{"formula": "α-cristobalite SiO2 (101) with silanol number αOH = 4.9 nm⁻² (single silanols)", "case": "C atom (in C12H21O5Ti; bonded to 3 H and C; C-C 1.51 Å; one of 4 alike) of the adsorbed product of the step O-Ti(C5Me5)(OMe)2* + O3 → O-Ti(OMe)2(C5Me5O3)* (earlier: Ti(C5Me5)(OMe)3 binds at O-H and loses OMe as MeOH), surface coverage 0.61 nm⁻²", "xc": "PBEsol ΔSCF on r2SCAN+rVV10 geometries", "remark": "not checked against measurements; the product may have lower forms", "core-level C 1s binding-energy shift (relative to C bonded to 3 H and C in gaseous Ti(C5Me5)(OMe)3) [eV]": -0.15}